Simulation summary

VHfSi2O7 (space group C2), at 1.5 GPa by DFT-HSE06 => calculated band gap 3.35 eV
c-Zr3N4 (space group I-43d), +2% biaxial strain in the (001) plane, other dimensions held by DFT-HSE06 => calculated smallest direct gap 1.562 eV, energy relative to the unstrained cell 12.33 meV/atom, mean in-plane stress, positive in tension 8.000 GPa [experiment: unstrained Zr3N4 (cubic Th3P4 type, I-43d): band gap = 1.6 eV (direct; spectroscopy combined with theory, soft X-ray spectroscopy)]